DFT results

Q: What does rev-vdW-DF2 give for the surface step RhCl(CO)2* + Al* → Rh(CO)2* + AlCl* on the (100) face of rhodium?
A: The Rh-Cl distance in the transition state (breaking bond) is 3.47 Å, the Cl-Al distance in the transition state (forming bond) is 2.75 Å, the magnitude of the transition state's imaginary frequency (rigid slab) is 104 cm-1, the net Bader charge on the adsorbate in the transition state is 0.62 e and the zero-point correction to the forward barrier is -0.01 eV.